First-principles data

[PBEsol ΔSCF on r2SCAN+rVV10 geometries] bare monoclinic-phase HfO2 (-111) substrate, surface Hf atom (bonded to 5 O, and to O of the adsorbate; 1.1 Å below the adsorbate-free surface's top heavy atom) beside intact adsorbed CF3COOH, surface coverage 0.76 nm⁻² (remark: its lab check passed, but had no case like this; its calibration, in a metal, may not carry over; at best metastable, as a reacted form is lower; a bond of the surface opens; less sure for a transition metal in a compound): core-level Hf 4f7/2 binding energy (from the vacuum level of the adsorbate-free surface, calibrated to one measured line) = 21.21 eV